Compound; Space group; Case; Method; Remark; Result
Li8Rh4Al3Ga; P-43m; -; LAK; -; formation energy from the elements -0.49 eV/atom
MnPd12Au3; P4/mmm, No. 123; neutral Pd vacancy defect (v_Pd) (site 2 of 5), cell size N_atoms = 32; PBEsol; -; "density of states within about 0.4 eV of the Fermi energy 1.223 states/eV per atom; near-E_F spin polarization 3.79 %; maximum spin magnetic moment on a single atom 3.916 μ_B"
Co7NiB8; Pm; -; LDA; doubtful: the average over energy may be far from the value at the Fermi level itself, and can even change the other way; density of states within about 0.4 eV of the Fermi energy 0.334 states/eV per atom
Lu3TaO7; C2221; Pb substituting for Lu (7-fold site), 1 in 12; PET-OMat-S+D3(BJ) (machine-learned potential); -; ΔE_sub 7.47 eV
V2Mo; -; slab cut parallel to the (110) plane, ~11 Å thick, outermost V replaced by Si; HSE12s; -; density of states within about 0.2 eV of the Fermi energy 0.496 states/eV per atom
NiFe; P63/mmc, No. 194; Mn on the Ni site (Mn_Ni), substitution level 1/18; PBEsol; doubtful; total spin moment m_s of the cell 55.69 μ_B
CaScTaIr2; I-4m2; (100) surface, 6.5 Å film; LDA; -; vacuum work function 4.02 eV
RuNi7; Fm-3m, No. 225; Co on the Ru site (Co_Ru), substitution level 1/4; r2SCAN+rVV10; -; ΔE_sub -0.52 eV
(11-20)-oriented SrAg2Te2 surface; P-3m1, No. 164; 6.9 Å thin film; r2SCAN; -; VBM depth below vacuum 4.48 eV
Ti6Cr2C3N5; P1; neutral Ti vacancy (site 1 of 6), 32-atom cell; vdW-DF2; -; "density of states within about 0.4 eV of the Fermi energy 0.395 states/eV per atom; near-E_F spin polarization 25.89 %; total spin moment m_s of the cell 8.623 μ_B; maximum spin magnetic moment on a single atom 2.143 μ_B"
Rb3ErP2O8; P-3m1, No. 164; Cs on the Rb site (Cs_Rb) (12-fold site), with 16.7% cesium; TPSSh; -; "theoretical E_gap (HOMO-LUMO) 2.565 eV; total spin moment m_s of the cell 6 μ_B; maximum spin magnetic moment on a single atom 2.851 μ_B"
Ba2AuCu; -; slab cut parallel to the (11-20) plane, ~9 Å thick, outermost Au replaced by Hg; PBEsol; -; vacuum work function 2.70 eV
ScZr4N5; -; slab cut parallel to the (110) plane, ≈10-Å-thick layer, film plane {210} in the underlying cubic frame, outermost N exchanged for O; PBEsol; -; density of states within about 0.2 eV of the Fermi energy 0.445 states/eV per atom
ScZrRuCo; F-43m, No. 216; -; r2SCAN; -; "density of states within about 0.2 eV of the Fermi energy 0.432 states/eV per atom; mean carrier speed at the Fermi energy 3.565 10⁵ m/s"
Sr3CoC3PN2; Pm, No. 6; -; HSE06; -; m_e* 1.06 m₀
CaRh2GaSi; P4/nmm, No. 129; Cu on the Ga site (Cu_Ga), substitution level 1/6; r2SCAN; -; ΔE_sub 1.06 eV
PdSnS; P213, No. 198; neutral S on the Pd site (S_Pd), cell size N_atoms = 24; r2SCAN; -; "average outward breathing displacement of the defect's nearest neighbours 0.180 Å; largest atomic shift in the host crystal 0.215 Å"
sodium tin tribromide (NaSnBr3); -; atomically thin sheet; r2SCAN+D3(BJ)+SOC; -; VBM depth below vacuum 6.46 eV
AgH4WNS4; I-4, No. 82; -; rev-vdW-DF2; -; median of the optical transition energies 4.454 eV
CdCo2F6; P-31m; (11-20) surface, 10.3 Å film; BLYP; -; magnetic moment per atom 0.67 μB per atom
BaPb3V2O8; Amm2, No. 38; -; MACE-MPA-0 (machine-learned potential); -; volume per atom 14.8 Å³ per atom
YbRu2Si2; I4/mmm; -; r2SCAN+rVV10; -; density of states within about 0.2 eV of the Fermi energy 0.327 states/eV per atom
(110)-oriented Sc5CuZn4 surface; P4/mmm, No. 123; 9.3 Å thin film; HSE06; doubtful: it includes the strain energy of another functional's geometry; specific surface energy 1.45 J m⁻²
AgTl2VCl6; -; slab cut parallel to the (10-10) plane, thickness: approx. 12 Å, indexing: ordered cell; HSE06; -; VBM depth below vacuum 6.64 eV